Computed values

Cu₃TiTe₃I [R3m, no. 160] by r2SCAN+rVV10 → bulk modulus 32 GPa
CuAlO₂(213) [I-42d, no. 122] by r2SCAN meta-GGA → surface energy 1.28 J/m2